We ran EAM (force field) on a (100) slab of orthorhombic TiCuAl2 [Imm2] (t_film = 6.8 Å) and found that its surface energy is 1.36 J/m².
We ran PBE on orthorhombic Sr3Ca5In2Bi2 [Fmm2] and found that its formation energy is -0.52 eV per atom.
We ran SevenNet-0 (machine-learned potential) on GeZrO4 [P4/nbm] and found that its elastic Debye temperature is 525.4 K.
When Na substituting for Ca (5-fold site) in Ca4AlBi [P4mm] (1 in 16) is calculated with SevenNet-l3i5 (machine-learned potential), the substitution energy is 0.59 eV.
When a neutral Ti vacancy defect in tetragonal TiVCu3In3 [P4mm] (32 atoms per supercell) is calculated with PBEsol (remark: doubtful), the density of states within about 0.4 eV of the Fermi level is 0.647 states/eV per atom, the spin polarisation near the Fermi level is 6.85 %, the net spin moment of the cell is 1.164 μB and the largest spin moment on one atom is 1.702 μB.
We ran LDA on trigonal AlGa7N8 [P3m1] (remark: doubtful: it includes the strain energy of another functional's geometry) and found that its formation energy is -0.83 eV per atom.
We ran r²SCAN on a (100) slab of orthorhombic In4GaP2As3 [Imm2] (t_film = 4.2 Å) and found that its ionization potential is 5.39 eV.
When a two-dimensional structure of monoclinic CdHgCl4 [C2/m] (layer count 2) is calculated with PBE+D3, the ionization potential is 7.64 eV.
We ran PBEsol on chalcopyrite-type zinc tin phosphide and found that its calculated band gap is 0.81 eV. As measured, ZnSnP2 (I-42d) has a band gap of 1.66 eV.
When tetragonal silver thiogallate is calculated with PBE0@PBE, the calculated band gap is 2.62 eV. In experiments on it, the band gap is 2.73 eV.
When the (0001) surface of Cu2Al3 [P-3m1] (20.0 Å film) is calculated with EAM (force field), the surface energy is 0.99 J/m².
When monoclinic Al2InGa3Sb6 [Cm] is calculated with PBEsol, the volume is 29.7 Å³ per atom.